Computed values

Task: estimate the DD-RSH-CAM result for BAlAs2 (#25) (under biaxial strain of +3% in the (001) plane, other dimensions fixed).
Answer: computed Eg (direct) 0.980 eV